## RbBe₂I₅ (rubidium beryllium iodide) (space group P31m, No. 157)
r²SCAN+rVV10 results
heat of formation: -0.92 eV atom⁻¹

## Sc12Co6Ge (space group Im-3)
r²SCAN results
K0: 80 GPa

## PtTi₂O₆ (platinum titanium oxide) (space group P4₂/mnm, No. 136)
r²SCAN results
volume: 10.6 A^3/atom

## Sr6LaCuNi4Te4O24 (space group P-1)
r²SCAN+U results
magnetic moment per atom: 0.00 Bohr magnetons per atom

## Zr₄Ni₂O (zirconium nickel oxide) (space group Fd3̄m, No. 227)
a learned potential, on slabs that it relaxed and DFT didn't results
area-weighted surface energy of the Wulff shape (MLIP-relaxed slabs, no DFT relaxation): 2.17 J/m2
percentage area of the dominant form in the equilibrium habit, from slabs optimised with a machine-learned interatomic potential and not DFT: 36 %
flatness of the Wulff polyhedron based on surface slabs relaxed only with a machine-learned force field: 1
Wulff shape elongation (MLIP-relaxed slabs, no DFT relaxation): 1
Wulff particle sphericity Ψ (surface slabs relaxed by a machine-learning force field, not DFT): 0.99

## Hg₃Zn₃Se₄S₂ (space group P4̄m2, No. 115), (001) slab
r²SCAN+rVV10 results
remark: may be polar
γ_surf: 1.34 J/m2

## Mg-Pt-Zn compound Mg₂₄Pt₁₆Zn₉ (space group R3m, No. 160)
GGA-PBEsol results
K0: 100 GPa

## La₃AsSe₃ (space group R3c, No. 161)
DD-r²SCANH with spin-orbit coupling results
excess of the smallest direct bandgap over the fundamental bandgap at the DD-r2SCANH level: 0.00 eV

## Tl₄Ti₃O₈ (thallium titanium oxide) (space group P3̄m1, No. 164)
the study of doping limits (r²SCAN+rVV10, against HSE06's band edges) results
p-type doping limit above the VBM: 0.80 eV
n-type doping limit below the conduction band minimum: 0.63 eV

## Hf2ZnN (space group Cmcm), (041) surface
r²SCAN results
electron work function: 4.04 eV

## Sm₂SiO₄(SeO₄) (space group P1̄, No. 2)
HSE06 results
remark: 4f levels left out
calculated bandgap: 4.63 eV

## Hf7Au6Al2N5 (space group Cm)
r²SCAN results
heat of formation: -0.85 eV atom⁻¹

## Heusler Co₂FeSi, (110) slab, slab: large
r²SCAN results
CO adsorption energy (r2SCAN): -1.92 eV

## rutile SnO₂ (space group P4₂/mnm, No. 136)
HSE06 results
magnetic moment per atom: 0.00 Bohr magnetons per atom

## Nd₃Cu₃Sb₄ (neodymium copper antimonide) (space group R3̄m, No. 166)
r²SCAN+rVV10 results
remark: 4f moments left out
magnetic moment per atom: 0.00 Bohr magnetons per atom

## ScRu4Ga4 (space group I4mm)
r²SCAN results
crystal density: 9.37 g cm⁻³
cohesive energy Ec: 4.92 eV atom⁻¹
total density of states (TDOS) at EF: 0.528 per eV per atom

## Na₁₂Nb₄O₁₅(O₂) (space group P1, No. 1)
r²SCAN results
magnetic moment per atom: 0.00 Bohr magnetons per atom

## Rb₂NaLiCa₄I₁₂ (space group P2₁/c, No. 14)
r²SCAN+rVV10 results
crystal density: 3.91 g cm⁻³
decomposition energy (negative if stable): 15 meV/atom
cohesive energy Ec: 3.27 eV atom⁻¹

## ZnAl₂SnAs₄ (zinc aluminum tin arsenide) (space group I4̄, No. 82)
r²SCAN+rVV10 results
crystal density: 4.69 g cm⁻³
decomposition energy (negative if stable): 4 meV/atom
cohesive energy Ec: 3.53 eV atom⁻¹

## Nb-W compound Nb₄W₅ (space group Im3̄m, No. 229)
r²SCAN results
K0: 250 GPa

## petedunnite (CaZnSi₂O₆), (110) slab, on: cation
r²SCAN results
remark: with the H2O split
H₂O adsorption energy at a metal or metalloid cation site: -1.67 eV
E_ads(H₂O) − E_ads(NH₃) on a metal or metalloid ion: -0.49 eV

## CaAlAs (calcium aluminum arsenide) (space group P4/nmm, No. 129)
r²SCAN+rVV10 results
volume: 24.8 A^3/atom

## CaBiMn₂GaO₈ (space group P2₁/m, No. 11)
r²SCAN+rVV10 results
heat of formation: -2.18 eV atom⁻¹

## GaCl2F (space group P63/m), (0001) surface, against: GaAs
r²SCAN+rVV10 results
semilocal ionisation potential IP = E_vac − EV: 8.48 eV
semilocal EA: 4.10 eV